First-principles data

| Compound | Space group | Theory | Binding energy of a hydrogen-like donor [meV] | Orbital radius of a hydrogen-like donor [Å] | Static permittivity that screens a point charge |
|---|---|---|---|---|---|
| cadmium metagermanate ilmenite | - | r²SCAN | 23.89 | 24.1 | 12.5 |
| Ga2ZrTeO8 | P2, no. 3 | r²SCAN | 38.30 | 12.0 | 15.4 |
| Rb2ScInO4 | P2/m, no. 10 | r²SCAN | 34.08 | 14.7 | 14.3 |
| GaAlO3 | Pna21, no. 33 | r²SCAN | 35.81 | 15.2 | 13.1 |
| ordered Na0.2Li0.8H | I4/m, no. 87 | r²SCAN | 24.63 | 14.1 | 20.1 |
| LiCaH3 | P4/mbm, no. 127 | r²SCAN | 14.23 | 20.7 | 24.6 |
| PbSb2O6-type calcium metaantimonate | - | r²SCAN | 99.56 | 8.3 | 8.8 |
| CsKGeO3 | C2/m, no. 12 | r²SCAN | 138.74 | 6.7 | 8.8 |
| Ba3Si6O12N2 | P-3, no. 147 | r²SCAN | 124.16 | 6.5 | 9.7 |
| NaLuO2 | C2/m | r²SCAN | 34.37 | 13.8 | 15.0 |
| LuGaGeO5 | Pbam | r²SCAN | 34.89 | 15.1 | 13.6 |
| InHf2SbO8 | C2/c, no. 15 | r²SCAN | 35.67 | 12.2 | 16.2 |